Computed values

Calculations on As-site Ge (GeAs) in aluminium arsenide (AlAs) (space group I4̄m2) (1-in-27 doping, with -1% equibiaxial strain parallel to (001)) with GGA-PBEsol yield an a-axis lattice constant of 3.974 angstrom, a length of lattice vector c of 5.772 angstrom, an avg. dopant–NN distance (4 neighbors) of 2.447 angstrom and a ΔV_atom/V_atom of 0.382 %.
Calculations on Sn₂Si₃C₂Ge₃ (space group R3m) with LDA yield a density of states within about 0.2 eV of the Fermi energy of 0.199 states/eV per atom.
Calculations on Sb substituting for Te (site 2 of 3) in Cd4SeTe3 (space group P3m1) (16.7% Sb) with GGA-PBE yield an a-axis lattice constant of 4.570 angstrom, a length of lattice vector c of 15.29 angstrom, an avg. dopant–NN distance (4 neighbors) of 2.872 angstrom and a ΔV_atom/V_atom of -0.496 %.
Calculations on spinel CdIn2O4 (space group Fd-3m) with GGA-PBE (remark: doubtful) yield a harmonic average of the effective mass of holes over crystal directions of 3.443 m₀.